{"formula": "rock salt scandium phosphide", "sg": "Fm-3m", "xc": "GGA-PBEsol", "electronic density of states near the Fermi level (within about 0.2 eV) [states/eV per atom]": 0.132}